AlInPSb (R3m), (0001) plane strained biaxially by +4.5% by RPBE+D3 (remark: doubtful) → electronic DOS in a window of about ±0.2 eV centered on the Fermi energy 0.056 states/eV per atom
FeAgC₂O₆ (R3̄), under uniaxial strain of -3% in the [0001] direction by revPBE (remark: not the ground state) → largest local spin magnetic moment μ_spin 4.044 μB
Co₂SO₄F₂ (C2/c) by PBE+U → unit-cell edge length a 13.16 Å, lattice parameter b 4.662 Å, unit-cell edge length c 8.043 Å, β (conventional cell) 126.7 °
Ga₄P₂AsSb (I4̄) by PBE → hole conductivity effective mass (directional harmonic mean) 0.158 m₀